Calculated properties

1. Al5 Co1 La1 in P4/mmm, No. 123, pressure: 3 GPa: HSE06 (remark: without LO-TO splitting) highest Γ-point phonon frequency 401 cm^-1
2. Ga1 P3 Sb2 in R3, No. 146: HSE06 (remark: without LO-TO splitting) highest Γ-point phonon frequency 310 cm^-1
3. Pb1 S4 Zn3 in P-43m, No. 215: MACE-MPA-0 (machine-learned potential) (remark: without LO-TO splitting) highest Γ-point phonon frequency 282 cm^-1
4. Au1 Cu4 Hf1 in F-43m, No. 216, pressure: 8 GPa: HSE06 (remark: without LO-TO splitting) highest Γ-point phonon frequency 356 cm^-1
5. Ag2TeF6 in R-3: HSE06+D3(BJ) (remark: without LO-TO splitting) highest Γ-point phonon frequency 507 cm^-1
6. Pb2Se3S in Fmm2: r2SCAN (remark: without LO-TO splitting) highest Γ-point phonon frequency 370 cm^-1
7. Cs2 H2 S1 in C2/c, No. 15: PBEsol (remark: without LO-TO splitting) highest Γ-point phonon frequency 4043 cm^-1
8. molybdenum diphosphide in Cmc21, No. 36: HSE06 (remark: without LO-TO splitting) highest Γ-point phonon frequency 559 cm^-1